DFT results

The (10-10) surface of Zr3Co2Cu3 (P-62m) (17.0 Å film) was studied in DFT-LDA, where its computed energy gap equals 0.00 eV.

orthorhombic As3Ga2In3Sb2 (F222, no. 22) was studied in r2SCAN meta-GGA, where its average volume per atom equals 28.7 A^3/atom.

Within HSE06 hybrid DFT, rhombohedral cadmium metastannate (R3c, no. 161) is found to have a unit-cell edge length a of 5.515 Å, a lattice constant c of 14.06 Å, a crystal density of 7.510 g/cm^3, a mean nearest-neighbour distance of 2.077 Å and an average nearest-neighbor distance around Cd (CN = 3) of 2.205 Å. When CdSnO3 (perovskite type, Pnma) is measured, the density is 7.615 g/cm³ (X-ray cell volume).

A (1 0 0) slab of tetragonal LaPdNiSb2 (lanthanum palladium nickel antimonide) (P4/nmm, no. 129) (4.6 Å slab) was studied in r2SCAN+rVV10, where its surface formation energy equals 0.97 J m⁻².

Within r2SCAN+D3(BJ), tetragonal intermetallic SrPdZnSn2(1 0 0) surface (P4/nmm, no. 129) (9.1 Å slab) is found to have a surface formation energy of 1.02 J m⁻².

tetragonal As3Cd4Cs2Rb2Sb (I4mm, no. 107) was studied in r2SCAN meta-GGA, where its computed energy gap equals 0.39 eV.

The neutral Nb_Rh defect in cubic intermetallic Nb3Rh (Fm-3m, no. 225) (32-site supercell) was studied in r2SCAN+SOC, where its electronic density of states near the Fermi level (within about 0.4 eV) equals 0.675 states/eV per atom.

Within vdW-DF-C09, triclinic Cl2I2MoO (P1, no. 1) is found to have a computed energy gap of 0.00 eV.

The Cd_Nb defect in tetragonal niobium monoarsenide (I41md, no. 109) (substituted fraction x = 1/18) was studied in GGA-PBEsol, where its computed occupied-unoccupied gap equals 0.000 eV.

Within r2SCAN meta-GGA, monoclinic ordered Mg0.5Hg0.5S(0 1 0) surface (Cm, no. 8) (5.7 Å slab) is found to have a valence band maximum below the vacuum level of 5.91 eV.

monoclinic CsFeI3 (cesium iron iodide) (C2/m, no. 12) was studied in HSE06 hybrid DFT, where its net spin moment equals 0.80 μ_B/atom.

Within r2SCAN+SOC, the (110) surface of LiTaRuSi (F-43m) (14.8 Å film) is found to have a computed energy gap of 0.00 eV.

Within HSE06 hybrid DFT, orthorhombic intermetallic V5Cr (Cmmm, no. 65) is found to have an electronic density of states near the Fermi level (within about 0.4 eV) of 0.788 states/eV per atom.

rhombohedral Pb4S4SnTe(11-20) surface (R3m, no. 160) (8.5 Å slab) was studied in WC (remark: doubtful: the cells may differ in a second way, such as a distortion that only some of them made, so their differences needn't come from the stated change), where its EA equals 3.33 eV.

Within AM05, a (11-20) slab of rhombohedral AuCrTe2 (gold chromium telluride) (R-3m, no. 166) (3.9 Å slab) is found to have a net spin moment of 0.75 μ_B/atom.

The N_O defect (next to 2 H) in monoclinic FeH2O5P (C2/c, no. 15) (N doping level: 10%) was studied in DFT-LDA (remark: not the ground state; doubtful), where its computed widest gap in the density of states around EF equals 0.559 eV.